Within BEEF-vdW on rescaled rev-vdW-DF2 geometries, a single Rh-for-Al substitution in the terminating Al plane of RuAl(100) (remark: the same calculation in rev-vdW-DF2 missed its lab check on pure metals) is found to have a substitution energy (Rh taken from solid Rh, Al returned to solid Al) of 1.66 eV and a segregation energy (from the like site 5.8 Å deep, negative if this site is favored) of -0.56 eV.
Within RPBE on rescaled rev-vdW-DF2 geometries, the Hf_Ni defect at a site 5.2 Å under the (100) surface of ferromagnetically ordered Ni (remark: the same calculation in rev-vdW-DF2 missed its lab check on pure metals) is found to have a substitution energy (Hf taken from solid Hf, Ni returned to ferromagnetic solid Ni) of -1.15 eV.
Within RPBE on rescaled rev-vdW-DF2 geometries, Ti in place of one Mo atom 0.1 Å below the Mo/Si-terminated tetragonal MoSi2(110) surface (remark: the same calculation in rev-vdW-DF2 missed its lab check on pure metals) is found to have a substitution energy (Ti taken from solid Ti, Mo returned to solid Mo) of -0.38 eV and a segregation energy (from the like site 4.6 Å deep, negative if this site is favored) of -0.74 eV.
Within r2SCAN+rVV10 on rescaled rev-vdW-DF2 geometries, Sc substituting for one Mo atom at a depth of 1.4 Å in Mo(100) (remark: the same calculation in rev-vdW-DF2 missed its lab check on pure metals) is found to have a substitution energy (Sc taken from solid Sc, Mo returned to solid Mo) of 0.35 eV and a segregation energy (from the like site 4.6 Å deep, negative if this site is favored) of -0.14 eV.